First-principles data

compound & space group & functional & colour CIELAB (L*) & colour CIELAB (a*) & colour CIELAB (b*) & colour CIELAB (C*) \\
\hline
ThOs₂B₂ (thorium osmium boride) & Fddd & r2SCAN & 75 & 4 & 4 & 6 \\
La₂AuGe₃ (lanthanum gold germanide) & Imm2 & r2SCAN & 74 & 1 & 1 & 2 \\
Ba₂Pd₆SnP (barium palladium tin phosphide) & R3̄m & r2SCAN & 75 & 0.00 & 1 & 1 \\
Ba-Cu-Ag-Au compound Ba₂CuAgAu₆ & C2/m & r2SCAN & 78 & 1 & 7 & 7 \\
Mg2PdPt & Cmmm & r2SCAN & 83 & 4 & 3 & 4 \\
Y₂ScAlN (yttrium scandium aluminum nitride) & P4/mmm & r2SCAN & 78 & 0.00 & 3 & 3 \\
Ag-Au-In compound Ag₄Au₂In₃ & P1̄ & r2SCAN & 89 & 2 & 0.00 & 2 \\
Y-Ni-Sn compound YNi₄Sn₆ & I4̄2m & r2SCAN & 79 & 0.00 & 2 & 2 \\